First-principles data

B3LYP-D4/C-PCM with no outer waters gives the [VO(C₂H₃O₂)(H₂O)₄]⁺ cation in water (distorted octahedral, doublet, ligand bound by 1 carboxyl O; ligand, in any protonation state: acetate) a O-H bond length of the most positive H of 0.972 Å, a zero-point energy of 404.4 kJ/mol and a coordination number of V of 6.